| Formula | System | Functional | Deformation energy of the sheet [eV] |
|---|---|---|---|
| single Pb atom on free-standing monolayer 1H-MoS2 doped with O at both S sites of one column | at the transition state for passing through | r²SCAN+rVV10 | 7.92 |
| one Hf atom on substrate-free monolayer 1H-MoSe2 with a Mo-centred vacancy complex that includes all six Se neighbours, three from each face | at the transition state for passing through | r²SCAN+rVV10 | 1.84 |